Computed values

clean Si(100)-p(2×2) surface with asymmetric dimers, C atom (in C6H15O3Si; bonded to 2 H, O and C; one of 2 alike) of reacted Si(OEt)4 (split into C6H15O3Si (on Si) and C2H5O (on Si)), 0.85 nm⁻² coverage
functional: HSE06 ΔSCF on r2SCAN+rVV10 geometries
remark: its lab check passed, but had no case like this; other products may be lower; less sure, as electrons probably drifted into a level that the hole pulls down
C 1s XPS binding energy referred to the vacuum level of the surface before adsorption and calibrated to a single measured peak: 292.91 eV

amorphous InGaZnO4 quenched at 270 K/ps, O atom (bonded to 2 In, 1 Ga and 1 Zn; 3.35 Å from the defect) at an O vacancy holding one H (charge +1; as H on metal; the missing O was bonded to 2 In, 1 Ga and 1 Zn; nearest metals Ga at 1.8 Å, In at 2.2 Å, In at 2.3 Å, Zn at 2.4 Å and In at 3.6 Å)
functional: LAK on r2SCAN geometries
remark: such values missed their lab check; a learned potential made the glass
¹⁷O C_Q: 0.66 MHz

α-cristobalite SiO2(101) slab with single (Q3) silanols at a coverage of 4.9 nm⁻², C atom (in C9H17HfN2; bonded to 3 H and N; one of 4 alike) of the adsorbed product of the step O-H* + HfCp(NMe2)3 → O-Hf(C5H5)(NMe2)2* + HNMe2, 0.61 nm⁻² coverage
functional: r2SCAN+rVV10
remark: the product may have lower forms
shortest C–H bond: 1.09 Å
C-H bond length (max): 1.10 Å
bond length d(C-N): 1.44 Å
height relative to the topmost heavy atom of the surface before adsorption: 3.0 Å

polar o-ZrO2 co-doped on the cation sublattice with Sc (6.25%) and Nb (6.25%), mechanically free, single Zr28Sc2Nb2O64 SQS, monodomain, long axis as 1, polarization as 3, sign of P taken from the fluorite reference
functional: r2SCAN+rVV10
remark: not checked against measurements
elastic stiffness constant C11: 363 GPa
elastic stiffness constant C22: 382 GPa
elastic stiffness constant C33: 371 GPa
elastic stiffness constant C23: 123 GPa
elastic stiffness constant C13: 104 GPa
elastic stiffness constant C12: 139 GPa

reaction Ir(acac)(CO)2* → Ir(CO)2* + acac* on Ir(111) precovered with 2.5 acac per nm², 1.61 nm² cell, acac: acetylacetonate
functional: RPBE//rev-vdW-DF2
remark: DFT didn't follow the whole path; the reactant is unbound in this method, so this means little
E_TS − E_IS, with the adsorbed reactant as initial state: 2.19 eV

Br/Mo(110) with 4.8 Br atoms nm⁻² adsorbed on the originally clean surface, 0.84 nm² surface cell
functional: r2SCAN+rVV10
remark: from a provisional projection
mean Br-Mo ICOHP for added Br bonded to 3 Mo: -1.86 eV
mean ICOBI per Br–Mo bond, added Br with 3 Mo neighbors: 0.30

I41/amd TiO2 (anatase) as a freestanding (001) slab 6 cation layers thick, 2×2 cell, with 1 × (3 O replaced by 2 N) on each face per 57 Å² cell
functional: one-shot HSE06 on r2SCAN+rVV10 orbitals and geometries
remark: not checked against measurements; one-shot gaps come out too wide in this compound; the k-mesh can miss a band edge
EA (bulk band edge, mean of both faces): 3.92 eV

clean ruthenium (0001) surface, dichlorodimethylsilane adsorbed, 1.01 nm² supercell
functional: optB88-vdW//r2SCAN+rVV10
remark: not checked against measurements
energy of molecular adsorption, with negative values meaning bound: -0.73 eV